Crystal	Symmetry	System	experimental value	Theory	Remark	Result
triclinic ordered In0.75Ga0.25P	P1, #1	neutral P vacancy (V(P)) (site 2 of 4), 32-atom cell, from the pure elements	-	MACE-MPA-0+D3(BJ) (machine-learned potential)	-	formation enthalpy 1.5 eV
orthorhombic VNbN2 (110) surface	Cmc21, #36	3.9 Å film	-	r²SCAN+SOC	-	work function φ 2.9 eV
AgInSe2	P4/nmm	(100) surface, 5.9 Å film	-	GGA-PBE	-	work function φ 4.7 eV
tetragonal ordered Ga0.75Al0.25P	P-4m2, #115	C-on-P substitution (C(P)) (next to 4 Ga), 1 in 16	-	BLYP	doubtful: it includes the strain energy of another functional's geometry	substitution energy E_sub 2.8 eV
pyrite-type NiAs2 (001) surface	-	5.8 Å film	-	PET-OMat-S (machine-learned potential)	-	γ_surf 0.7 J/m²
Co2HfSi2	I4/mmm	(100) surface, 5.6 Å film	-	WC	doubtful: it includes the strain energy of another functional's geometry	γ_surf 2.9 J/m²
ZrS2	-	atomically thin sheet	-	r²SCAN	-	EA 5.3 eV
trigonal Au5CuSn6	P-3m1, #164	neutral Au vacancy (V(Au)) (site 3 of 3), 36-atom cell	-	r²SCAN+rVV10	doubtful	average DOS within approximately ±0.4 eV of the Fermi level 0.320 states/eV per atom
cubic Ca6AsNSb2	Fm-3m, #225	-	-	WC	doubtful: the cell and its end members may not have kept one structure	energy of mixing ΔE_mix (reference states: Ca3NSb and Ca3AsSb, both in space group Pm-3m) -14.26 meV atom⁻¹
Al2SeS	P3m1	sheet, 2 layers	-	DFT-LDA	-	computed Eg (direct) 2.440 eV
rhombohedral CaHfO2F2 (11-20) surface	R3m, #160	5.5 Å film	-	GGA-PBE	-	computed Eg (direct) 4.590 eV
beta-Sb2O3 (001) surface	-	10.8 Å film	-	GGA-PBE	-	VBM depth below vacuum 5.0 eV
Ag4Br3Cl	Pm-3m	-	-	GGA-PBE	-	average high-frequency dielectric constant 5.632; directionally averaged long-wavelength refractive index 2.373; birefringence (ne − no) 0.000
orthorhombic LiFeF4	Cmmm, #65	-	-	GGA-PBE	not the ground state; without LO-TO splitting	highest-frequency Γ mode without LO–TO splitting 514 cm-1
cubic CaTaFe4	F-43m, #216	neutral Fe-on-Ta antisite (Fe(Ta)), 24-atom cell	-	GGA-PBEsol	-	average displacement of first-nearest-neighbor atoms away from the defect site -0.002 Å; largest atomic shift in the host crystal 0.111 Å
CuGa5Se8	P-42m	neutral Cu-on-Ga antisite (site 2 of 2), 28-atom cell, from the pure elements	-	GGA-PBEsol	-	formation enthalpy 1.3 eV
tetragonal RuNiSi2	P4/mmm, #123	-	-	GGA-PBEsol	-	enthalpy of formation -0.5 eV/atom
cubic ZrPtSi (110) surface	F-43m, #216	6.4 Å film	-	rev-vdW-DF2	-	work function φ 4.1 eV
YAlN2	P3m1	(11-20) surface, 5.2 Å film	-	PET-MAD-S 1.6+D3(BJ) (machine-learned potential)	-	γ_surf 1.4 J/m²
LiBiO3	R-3c	(11-20) surface, 5.5 Å film	-	TPSS	-	EA 6.5 eV
tetragonal SnCuO2	P4mm, #99	atomically thin sheet, 2 layers	-	PBE+D3(BJ)+U	doubtful	cleavage energy 0.4 J/m²
rhombohedral ordered Si0.25Ge0.75 (11-20) surface	R3m, #160	6.0 Å film, hydrogen-capped	-	HSE06@PBE	-	computed bandgap energy 2.0 eV
orthorhombic Ta2O5	Pbam, #55	neutral O vacancy (V(O)) (site 3 of 3), 28-atom cell	undoped Ta2O5 (phase not stated): band gap = 4.1 eV (approximate value)	PBE0@PBE	-	computed maximum gap around the Fermi energy 2.966 eV; computed E_LUMO − E_HOMO 2.800 eV
orthorhombic ScGe (001) surface	Cmcm, #63	5.6 Å film	-	GGA-PBEsol	-	γ_surf 1.5 J/m²
monoclinic MgCd2HgSe4	Cm, #8	-	-	AM05	-	hole effective mass mh* harmonically averaged over directions 0.201 m₀
tetragonal MnFeCoNi5	P4/mmm, #123	-	-	GGA-PBEsol	-	cell length a 3.482 Å; c 7.056 Å
fcc Rh	-	-	-	GGA-PBE	-	average DOS within approximately ±0.2 eV of the Fermi level 1.274 states/eV per atom; average vF 6.192 10⁵ m/s
monoclinic Na3HF2 (100) surface	C2/m, #12	10.0 Å film	-	GGA-PBE	-	EA 1.0 eV
trigonal ordered Mo0.5W0.5Se2	P-3m1, #164	Sb-on-Se substitution (Sb(Se)) (site 2 of 4), 1 in 24	-	r²SCAN	doubtful	net spin magnetisation per cell 0.231 μB; largest on-site spin moment 0.037 μB
cubic BaHg	Pm-3m, #221	-	-	r²SCAN	-	average DOS within approximately ±0.4 eV of the Fermi level 0.758 states/eV per atom
InGaSe2	R3m	sheet, 4 layers	-	SCAN	doubtful	VBM depth below vacuum 5.1 eV
K2MgZnF6	I4/mmm	-	-	GGA-PBE	-	cell length a 5.783 Å; c 8.177 Å